When a Te dopant on a Se site (Te<sub>Se</sub>) (site 3 of 4) in MgZn<sub>2</sub>SSe<sub>2</sub> (Cm, no. 8) (1 out of 8) is calculated with r²SCAN, the lattice constant a is 20.89 Å, the lattice constant b is 4.039 Å, the lattice constant c is 6.994 Å, the mean distance from the doped site to its 4 nearest neighbours is 2.594 Å and the change in volume per atom is 2.082 %.

When In<sub>8</sub>Bi<sub>4</sub>Se<sub>3</sub>S (C222, no. 21) is calculated with r²SCAN, the density of states within about 0.4 eV of the Fermi level is 0.299 states/eV per atom.

When a neutral Ni interstitial (Ni<sub>i</sub>) in AgNiTe<sub>2</sub> (R-3m, no. 166) (28-atom cell, chemical potentials of the pure elements) is calculated with HSE06 (remark: doubtful: it includes the strain energy of another functional's geometry), the formation energy is -0.23 eV.

When In2TaNbO8 (P2) is calculated with TM, the calculated band gap is 3.50 eV.

When Ba3Ti2S7 (I4/mmm) is calculated with r²SCAN, the lattice constant a is 4.796 Å and the lattice constant c is 25.34 Å.

When a S dopant on a Se site (S<sub>Se</sub>) (site 1 of 3) in Sc<sub>8</sub>As<sub>3</sub>Se<sub>4</sub> (C2/m, no. 12) (doped with 25% sulfur) is calculated with PBEsol, the density of states within about 0.4 eV of the Fermi level is 0.455 states/eV per atom.

We ran MACE-MPA-0 (machine-learned potential) on Sc<sub>4</sub>Rh<sub>2</sub>CuZn (R-3m, no. 166) and found that its bulk modulus is 98 GPa.

We ran r2SCAN+D3(BJ)-ATM on a LaSeO<sub>3</sub>F(0 1 0) slab (P-1, no. 2) (slab thickness = 13.4 Å) and found that its calculated smallest direct gap is 4.559 eV.

When a Sb dopant on a Mo site (Sb<sub>Mo</sub>) in molybdenum mononitride (P3m1, no. 156) (1 out of 18) is calculated with HSE06, the density of states within about 0.4 eV of the Fermi level is 0.405 states/eV per atom.

When a Li dopant on a Mg site (Li<sub>Mg</sub>) (next to 1 Au, 8 Mg and 3 Pt) in Mg<sub>7</sub>Pt<sub>2</sub>Au<sub>2</sub> (Imm2, no. 44) (doped with 2.86% lithium) is calculated with r²SCAN, the lattice constant a is 4.330 Å, the lattice constant b is 12.35 Å, the lattice constant c is 7.425 Å, the mean distance from the doped site to its 12 nearest neighbours is 2.898 Å and the change in volume per atom is -0.629 %.

We ran r²SCAN on In2AlAsSb2 (P1) and found that its median energy of the optical transitions is 3.491 eV.

We ran r²SCAN on SrAu<sub>5</sub>Ga (I-4m2, no. 119) and found that its volume is 19.8 Å³/atom.

When a plutonium oxychloride(1 0 0) slab (P4/nmm, no. 129) (slab thickness = 5.9 Å) is calculated with r²SCAN, the largest spin moment on one atom is 4.991 μB.

We ran PBEsol on lanthanum yttrium oxide (R-3, no. 148) and found that its formation energy is -3.55 eV/atom.

When a Li dopant on a Ni site (Li<sub>Ni</sub>) in NiCuSn<sub>2</sub> (Pmma, no. 51) (1 out of 8) is calculated with SevenNet-0 (machine-learned potential), the substitution energy is -0.04 eV.

We ran r²SCAN on an In dopant on a Pt site (In<sub>Pt</sub>) in moncheite (platinum ditelluride) (1 out of 9) and found that its density of states within about 0.4 eV of the Fermi level is 0.346 states/eV per atom.

When a P-on-N substitution (P_N) (site 3 of 6) in WNb₆CN₆ (Cm, #8) (site fraction 1/12) is calculated with r²SCAN, the density of states within about 0.4 eV of the Fermi level is 0.137 states/eV per atom.

We ran r²SCAN on the (010) surface of Ba3Cu2O5 (Immm) (4.0 Å film) and found that its surface energy is 0.77 J/m2.

When the (11-20) surface of Ga2BP3 (P3m1) (3.6 Å film) is calculated with HSE06, the mean distance to the nearest neighbour is 2.079 Å, the distance between the film's outermost nuclei is 2.531 Å and the shortest distance between two atoms is 1.857 Å.

We ran PBEsol on a neutral interstitial O atom (O<sub>i</sub>) in CrPt<sub>3</sub> (I4/mmm, no. 139) (32-atom host supercell) and found that its density of states within about 0.4 eV of the Fermi level is 1.019 states/eV per atom, its spin polarisation near the Fermi level is 0.92 %, its net spin moment of the cell is 0.182 μB and its largest spin moment on one atom is 2.344 μB.

We ran MACE-MPA-0 (machine-learned potential) on a Sb dopant on a Co site (Sb<sub>Co</sub>) in L12 TaCo<sub>3</sub> (Pm-3m, no. 221) (1 out of 24) and found that its substitution energy is 1.56 eV.

When Ra<sub>2</sub>PdO<sub>3</sub> (Immm, no. 71) is calculated with PET-MAD-S 1.6 (machine-learned potential), the shear modulus (Hill average) is 39.49 GPa, the Young's modulus (Hill average) is 102.4 GPa, the Poisson's ratio (Hill average) is 0.297, the longitudinal speed of sound in a polycrystal is 3.894 km/s, the transverse speed of sound in a polycrystal is 2.094 km/s and the elastic Debye temperature is 262.5 K.

When La<sub>2</sub>Al<sub>2</sub>Ge (Cmcm, no. 63) is calculated with PBEsol, the density of states within about 0.2 eV of the Fermi level is 0.750 states/eV per atom.

When a Ge dopant on a Ga site (Ge<sub>Ga</sub>) in AgCd<sub>2</sub>GaS<sub>2</sub>Se<sub>2</sub> (Pm, no. 6) (1 out of 4) is calculated with r²SCAN, the substitution energy is 1.00 eV.